1. silicon(111) contacted by cobalt monosilicide, with interfacial Se: r²SCAN with HSE06 band edges (remark: this method failed its lab check) Schottky barrier height for electrons 0.26 eV, Schottky barrier height for holes 0.86 eV
2. single-layer molybdenum disulfide with an amorphous Ta0.6Hf0.4O2.3 overlayer: r²SCAN with hybrid band edges (remark: a learned potential made the glass; this method failed its lab check) CBO (Ta0.6Hf0.4O2.3 relative to MoS2) 1.571 eV, VBO (MoS2 relative to Ta0.6Hf0.4O2.3) 1.972 eV